Crystal & Space group & System & Functional & Remark & Result \\
\hline
AuS & C2/m & holes & r2SCAN with spin–orbit coupling & The undoped crystal's own electrons and holes change the coefficient by 10 μV/K or more up to 10¹⁸ per cm³ at 600 K and up to 10¹⁹ at 900 K, and the second set's often at heavier doping and lower temperature too. Those values, of which some even have their sign reversed, hang on the gap, and on giving electrons and holes the same relaxation time. r2SCAN usually makes a gap too narrow. HSE06 gives these bands a gap of 1.00 eV & Seebeck coefficient at 900 K (doping 1e+18 per cm³) -123 μV/K; Seebeck coefficient at 900 K (doping 1e+19 per cm³) 184 μV/K; Seebeck coefficient at 900 K (doping 1e+20 per cm³) 321 μV/K; Seebeck coefficient at 900 K (doping 1e+21 per cm³) 158 μV/K \\
gallium selenide (GaSe) & P$\bar{6}$m2 & at 600 kelvin & r2SCAN+rVV10 & - & frequency below which heat is carried (50%) 49 cm-1; frequency below which heat is carried (90%) 102 cm-1 \\